W$_2$Mo$_5$ (I4/mmm, no. 139), neutral point defect V$_{\mathrm{W}}$, calculated in a cell of 35 atoms by r2SCAN meta-GGA → mean outward shift of the defect site's first shell of neighbours -0.013 Å, largest shift of a host atom 0.026 Å
ZrCu$_7$Al$_5$ (Cm, no. 8), neutral point defect V$_{\mathrm{Cu}}$ (site 2 of 3), calculated in a cell of 26 atoms by r2SCAN meta-GGA → mean outward shift of the defect site's first shell of neighbours -0.025 Å, largest shift of a host atom 0.082 Å
GaAl$_2$BAs$_4$ (R3m, no. 160), neutral point defect V$_{\mathrm{Al}}$ (site 1 of 2), calculated in a cell of 32 atoms by r2SCAN meta-GGA → mean outward shift of the defect site's first shell of neighbours -0.129 Å, largest shift of a host atom 0.191 Å
CsRbPtC2 (P3m1), neutral Cs vacancy, 30-atom cell by r2SCAN meta-GGA → mean outward shift of the defect site's first shell of neighbours 0.066 Å, largest shift of a host atom 0.425 Å
MgCdS2 (P-4m2), neutral Cd vacancy, 32-atom cell by r2SCAN meta-GGA → mean outward shift of the defect site's first shell of neighbours -0.020 Å, largest shift of a host atom 0.127 Å
ordered Hf$_{0.5}$Ti$_{0.5}$IrCoZn (P$\bar{4}$m2, no. 115), neutral point defect V$_{\mathrm{Ir}}$, calculated in a cell of 32 atoms by r2SCAN meta-GGA → mean outward shift of the defect site's first shell of neighbours -0.042 Å, largest shift of a host atom 0.147 Å
In$_6$N$_5$As (P31m, no. 157), neutral point defect V$_{\mathrm{In}}$ (site 3 of 3), calculated in a cell of 36 atoms by r2SCAN meta-GGA → mean outward shift of the defect site's first shell of neighbours -0.296 Å, largest shift of a host atom 2.182 Å
HfZr2N3 (P-6m2), neutral Zr-on-Hf antisite, 48-atom cell by r2SCAN meta-GGA → mean outward shift of the defect site's first shell of neighbours 0.021 Å, largest shift of a host atom 0.022 Å
Sr$_4$MoVO$_8$ (Cmmm, no. 65), neutral point defect v$_{\mathrm{Sr}}$ (site 1 of 2), calculated in a cell of 28 atoms by r2SCAN meta-GGA → mean outward shift of the defect site's first shell of neighbours 0.105 Å, largest shift of a host atom 0.280 Å
TeSe$_2$ (C2, no. 5), neutral point defect Te$_{\mathrm{Se}}$, calculated in a cell of 24 atoms by r²SCAN+D3(BJ) → mean outward shift of the defect site's first shell of neighbours 0.081 Å, largest shift of a host atom 0.091 Å
InAl$_5$As$_5$Sb (Cm, no. 8), neutral point defect V$_{\mathrm{As}}$ (site 1 of 5), calculated in a cell of 36 atoms by r2SCAN meta-GGA → mean outward shift of the defect site's first shell of neighbours -0.187 Å, largest shift of a host atom 0.669 Å
In$_6$AlAs$_6$Sb (R3m, no. 160), neutral point defect V$_{\mathrm{As}}$ (site 2 of 6), calculated in a cell of 42 atoms by r2SCAN meta-GGA → mean outward shift of the defect site's first shell of neighbours -0.372 Å, largest shift of a host atom 0.450 Å
Pt5Cu3 (R-3m), neutral Cu vacancy, 32-atom cell by r2SCAN meta-GGA → mean outward shift of the defect site's first shell of neighbours -0.020 Å, largest shift of a host atom 0.026 Å
Sc$_6$RuBi$_2$ (P$\bar{6}$2m, no. 189), neutral point defect Ru$_{\mathrm{Bi}}$, calculated in a cell of 27 atoms by r2SCAN meta-GGA → mean outward shift of the defect site's first shell of neighbours -0.243 Å, largest shift of a host atom 0.488 Å
Zr$_3$Ti$_2$Pt$_3$ (P6$_3$/mcm, no. 193), neutral point defect Zr$_{\mathrm{Pt}}$, calculated in a cell of 32 atoms by r2SCAN meta-GGA → mean outward shift of the defect site's first shell of neighbours 0.053 Å, largest shift of a host atom 0.120 Å
ordered In$_{0.5}$Ga$_{0.5}$Se$_{0.25}$Te$_{0.75}$ (P3m1, no. 156), neutral point defect In$_{\mathrm{Ga}}$ (next to 1 In and 3 Se), calculated in a cell of 32 atoms by rVV10 → mean outward shift of the defect site's first shell of neighbours 0.134 Å, largest shift of a host atom 0.136 Å
TiAu4Zn3 (P4/mmm), neutral Ti vacancy, 32-atom cell by r2SCAN meta-GGA → mean outward shift of the defect site's first shell of neighbours -0.069 Å, largest shift of a host atom 0.072 Å
Ag$_{14}$GaGe (Amm2, no. 38), neutral point defect V$_{\mathrm{Ag}}$ (site 3 of 7), calculated in a cell of 32 atoms by r2SCAN meta-GGA → mean outward shift of the defect site's first shell of neighbours -0.037 Å, largest shift of a host atom 0.067 Å
SrMgIn$_2$Al (I$\bar{4}$m2, no. 119), neutral point defect Sr$_{\mathrm{In}}$, calculated in a cell of 25 atoms by r2SCAN meta-GGA → mean outward shift of the defect site's first shell of neighbours 0.382 Å, largest shift of a host atom 0.552 Å
Sr$_2$ZnO$_3$ (Immm, no. 71), neutral point defect V$_{\mathrm{Zn}}$, calculated in a cell of 30 atoms by HSE06 hybrid DFT → mean outward shift of the defect site's first shell of neighbours 0.202 Å, largest shift of a host atom 0.256 Å
Mg$_2$RhAl$_3$ (P6$_3$/mmc, no. 194), neutral point defect V$_{\mathrm{Mg}}$, calculated in a cell of 36 atoms by r2SCAN meta-GGA → mean outward shift of the defect site's first shell of neighbours -0.003 Å, largest shift of a host atom 0.148 Å
ordered W$_{0.25}$Mo$_{0.75}$Se$_{1.5}$Te$_{0.5}$ (P$\bar{6}$m2, no. 187), neutral point defect W$_{\mathrm{Mo}}$ (site 1 of 2), calculated in a cell of 36 atoms by r²SCAN+rVV10 → mean outward shift of the defect site's first shell of neighbours -0.003 Å, largest shift of a host atom 0.005 Å
NbCoGe (F$\bar{4}$3m, no. 216), neutral point defect V$_{\mathrm{Nb}}$, calculated in a cell of 48 atoms by r2SCAN meta-GGA → mean outward shift of the defect site's first shell of neighbours -0.095 Å, largest shift of a host atom 0.095 Å
Au$_{12}$Ag$_3$Cu (P4/mmm, no. 123), neutral point defect Cu$_{\mathrm{Ag}}$ (site 1 of 2), calculated in a cell of 32 atoms by r2SCAN meta-GGA → mean outward shift of the defect site's first shell of neighbours -0.042 Å, largest shift of a host atom 0.065 Å
CaScCu$_2$Ga$_2$ (P$\bar{3}$m1, no. 164), neutral point defect V$_{\mathrm{Cu}}$, calculated in a cell of 36 atoms by r2SCAN meta-GGA → mean outward shift of the defect site's first shell of neighbours 0.021 Å, largest shift of a host atom 0.186 Å
Mn$_2$FeGa (Fm$\bar{3}$m, no. 225), neutral point defect V$_{\mathrm{Mn}}$, calculated in a cell of 32 atoms by DFT (PBEsol) → mean outward shift of the defect site's first shell of neighbours -0.126 Å, largest shift of a host atom 0.246 Å
CsCu$_3$S$_2$ (P$\bar{3}$m1, no. 164), neutral point defect V$_{\mathrm{Cs}}$, calculated in a cell of 36 atoms by r2SCAN meta-GGA → mean outward shift of the defect site's first shell of neighbours 0.023 Å, largest shift of a host atom 0.033 Å
Nb$_2$GaC (R3m, no. 160), neutral point defect V$_{\mathrm{Ga}}$, calculated in a cell of 28 atoms by r2SCAN meta-GGA → mean outward shift of the defect site's first shell of neighbours -0.035 Å, largest shift of a host atom 0.102 Å
Ga4PAs2Sb (Amm2), neutral Ga vacancy (next to 2 As and 2 Sb), 32-atom cell by r2SCAN meta-GGA → mean outward shift of the defect site's first shell of neighbours -0.323 Å, largest shift of a host atom 0.468 Å
SbVO$_4$ (I4$_1$md, no. 109), neutral antisite vanadium on the Sb sublattice, calculated in a cell of 24 atoms by r2SCAN meta-GGA → mean outward shift of the defect site's first shell of neighbours 0.013 Å, largest shift of a host atom 0.050 Å
Mg9In4 (I4/m), neutral In vacancy, 39-atom cell by r2SCAN meta-GGA → mean outward shift of the defect site's first shell of neighbours -0.029 Å, largest shift of a host atom 0.100 Å
Sc3NiCu2 (Cmmm), neutral Sc-on-Ni antisite, 24-atom cell by r2SCAN meta-GGA → mean outward shift of the defect site's first shell of neighbours 0.183 Å, largest shift of a host atom 0.255 Å